{"formula": "Sn23Fe6", "sg": "Fm-3m, cubic", "xc": "r2SCAN", "max. atomic moment [μ_B]": 2.50, "saturation magnetic polarisation Js [T]": 0.00, "abs((N_↑ − N_↓)/(N_↑ + N_↓)) at EF [%]": 0.00, "energy by which FM order is favored over the best competing order [meV per magnetic atom]": -49}